Computed values

- Si2N2O (space group Cmc21), F on O's site next to P on Si's site, charge -1, spin 1/2, about C1 symmetry: HSE06 (remark: this charge is never the stable one) spin population summed over all F atoms 0.00 electrons, spin population summed over all N atoms 0.27 electrons, spin population summed over all O atoms 0.09 electrons, spin population summed over all P atoms 0.44 electrons, spin population summed over all Si atoms 0.21 electrons
- rutile titanium dioxide (space group P4_2/mnm), (F_O + F_O) complex, charge +1, spin 1/2, about C1 symmetry: r2SCAN on HSE06 geometries (remark: this charge is never the stable one) spin population summed over all F atoms 0.00 electrons, spin population summed over all O atoms 0.01 electrons, spin population summed over all Ti atoms 0.99 electrons
- monoclinic hafnium oxide (space group P2_1/c), (Ti_Hf + F_O) complex, charge -1, spin 1, on the O site with 3 Hf at a mean 2.08 Å, about C1 symmetry: DD-PBE0 on HSE06 geometries spin population summed over all F atoms 0.04 electrons, spin population summed over all Hf atoms 0.09 electrons, spin population summed over all O atoms 0.23 electrons, spin population summed over all Ti atoms 1.64 electrons
- α-quartz SiO2 (space group P3221), F on O's site next to Zr on Si's site, charge 0, spin 1/2, about C1 symmetry: HSE06 (remark: this charge is never the stable one) spin population summed over all F atoms 0.10 electrons, spin population summed over all O atoms 0.23 electrons, spin population summed over all Si atoms 0.18 electrons, spin population summed over all Zr atoms 0.48 electrons
- beta-Ga2O3 (space group C2/m), F on O's site next to Fe on Ga's site, charge 0, spin 2, on the O site with 3 Ga at a mean 1.91 Å and the Ga site with 6 O at a mean 2.00 Å, about C1 symmetry: DD-PBE0 on HSE06 geometries spin population summed over all F atoms 0.03 electrons, spin population summed over all Fe atoms 3.71 electrons, spin population summed over all Ga atoms 0.02 electrons, spin population summed over all O atoms 0.25 electrons